First-principles data

MS2 predicts that cubic BZO in Pm-3m has an elastic tensor component C33 of 319 GPa, an elastic tensor component C44 of 88.6 GPa and an elastic tensor component C66 of 88.6 GPa. r2SCAN+rVV10 predicts that carbon in Fd-3m has an elastic tensor component C33 of 1114 GPa, an elastic tensor component C44 of 590 GPa and an elastic tensor component C66 of 590 GPa. Measurements on C (Fd-3m) find a C44 of 576 GPa (diamond, 300 K). DFT-r2SCAN predicts that Cs2CuCl4 in Pnma has a bulk modulus B of 14 GPa. In the lab, Cs2CuCl4 (Pnma) shows a bulk modulus of 15 GPa. PBE0 gives post-perovskite CaPtO₃ an elastic tensor component C33 of 351 GPa, an elastic tensor component C44 of 71.2 GPa and an elastic tensor component C66 of 89.1 GPa.